Task: estimate the r2SCAN meta-GGA result for an O atom (bonded to 1 In, 2 Ga and 1 Zn; 3.18 Å from the defect) at interstitial H (charge +1; as a hydroxyl; nearest metals Zn at 2.3 Å, In at 2.7 Å, In at 2.7 Å, In at 2.8 Å and Zn at 3.0 Å) in amorphous InGaZnO₄ quenched at 3 K/ps (remark: such values missed their lab check; a learned potential made the glass).
Answer: oxygen-17 quadrupolar coupling C_Q 3.43 MHz and quadrupolar asymmetry parameter ηQ 0.33